Computed values

Ga2Al3N4As in R3m by DFT-PBEsol => density of states within about 0.2 eV of the Fermi energy 0.140 states/eV per atom